{"formula": "Fe7Co", "sg": "Pmmm", "xc": "revPBE", "remark": "doubtful", "net spin moment [μ_B/atom]": 0.39}
{"formula": "Sr2HfNbO6", "sg": "P4/mmm", "xc": "MACE-MPA-0 (machine-learned potential)", "average volume per atom [Å3/atom]": 13.9}
{"formula": "Sr4Sc2Ni2O9", "sg": "Fmmm", "xc": "PBE+U", "theoretical gap between occupied and unoccupied bands at the sampled k-points (may overestimate the band gap, reported as 0 below 0.1 eV) [eV]": 2.22}
{"formula": "MgZnO2", "sg": "P3m1", "case": "-2% biaxial strain in the (0001) plane", "xc": "MACE-MPA-0 (machine-learned potential)", "elastic strain energy [meV/atom]": 6.722, "average in-plane stress (tensile positive) [GPa]": -4.529}
{"formula": "W4IrNi", "sg": "R-3m", "xc": "DFT (PBEsol)", "formation energy [eV/atom]": 0.75}
{"formula": "CaPt2Al9", "sg": "P6/mmm", "case": "+2% biaxial strain in the (0001) plane", "xc": "DFT (PBE)", "unit cell dimension a [Å]": 8.376, "c lattice constant [Å]": 3.820, "density [g/cm3]": 4.816, "average nearest-neighbor distance [Å]": 2.657, "minimum distance from Ca to its nearest neighbors [Å]": 3.471, "longest Ca–neighbour distance in the first coordination sphere [Å]": 3.471}
{"formula": "ZrSi2O6", "sg": "C222", "xc": "hybrid DFT (HSE06)", "theoretical minimum direct energy gap [eV]": 6.965}
{"formula": "Sn2Si7C", "sg": "P1", "case": "+1.2% biaxial strain in the (001) plane", "xc": "DFT (r2SCAN)", "unit cell dimension a [Å]": 3.868, "unit cell dimension b [Å]": 5.511, "c lattice constant [Å]": 10.18, "density [g/cm3]": 3.612, "average nearest-neighbor distance [Å]": 2.247, "minimum distance from Si to its nearest neighbors [Å]": 1.921}
{"formula": "HfMoN2", "sg": "P-3m1", "xc": "DFT (LDA)", "remark": "doubtful", "DOS near EF (about ±0.2 eV) [states/eV per atom]": 0.260}
{"formula": "Sn2S3Se", "sg": "P3m1", "case": "+1.5% biaxial strain in the (11-20) plane", "xc": "PET-OMat-S+D3(BJ) (machine-learned potential)", "average volume per atom [Å3/atom]": 24.0}
{"formula": "ScAlO3", "sg": "C2/m", "xc": "DFT (PBEsol)", "bulk modulus K [GPa]": 163, "experiment": "ScAlO3 (orthorhombic perovskite, Pnma): bulk modulus 218 GPa (298 K)"}
{"formula": "BaTaTe3", "sg": "P63/mmc", "xc": "PET-OMAD-S (machine-learned potential)", "bulk modulus K [GPa]": 43}
{"formula": "Ga2CO", "sg": "R-3m", "xc": "MACE-MPA-0 (machine-learned potential)", "formation energy [eV/atom]": -0.18}
{"formula": "AgCoO2", "sg": "R-3m", "xc": "MACE-MPA-0+D3(BJ) (machine-learned potential)", "average volume per atom [Å3/atom]": 10.7}
{"formula": "TiTaN2", "sg": "P-6m2", "xc": "DFT (LDA)", "average volume per atom [Å3/atom]": 9.7}
{"formula": "antifluorite Mg2Si", "xc": "B3LYP", "theoretical minimum direct energy gap [eV]": 3.047, "experiment": "smallest direct gap 2.27 eV (antifluorite, E0 transition at k = 0, tentative assignment, electroreflectance)"}
{"formula": "orthorhombic AgF2", "case": "-3% uniaxial strain along [100], other dimensions held", "xc": "r2SCAN+D3(BJ)", "DOS near EF (about ±0.4 eV) [states/eV per atom]": 0.544, "elastic strain energy [meV/atom]": 4.292, "axial stress under uniaxial loading (tensile positive) [GPa]": -2.750}
{"formula": "LuBi2O4Cl", "sg": "P4/mmm", "xc": "DFT (PBE)", "theoretical band gap [eV]": 1.24}
{"formula": "In5Ga3Se6S2", "sg": "P3m1", "case": "-1.6% uniaxial strain along [0001]", "xc": "PBE+D3(BJ)", "electron band mass [m_0]": 0.08}
{"formula": "Ga8Se5S3", "sg": "P3m1", "case": "-1.5% biaxial strain in the (0001) plane", "xc": "HSE06@PBE", "theoretical band gap [eV]": 1.95}
{"formula": "ZnSiPAs", "sg": "R3m", "xc": "PET-OMat-S (machine-learned potential)", "remark": "without LO-TO splitting", "ω_max(Γ) [cm⁻¹]": 418}
{"formula": "MgSnS2", "sg": "P-6m2", "xc": "HSE03", "theoretical minimum direct energy gap [eV]": 0.386}
{"formula": "Cd2STe", "sg": "R3m", "xc": "DFT (LDA)", "average volume per atom [Å3/atom]": 27.9}
{"formula": "LuAlO3", "sg": "P63/mmc", "xc": "DFT (r2SCAN)", "electron band mass [m_0]": 0.38}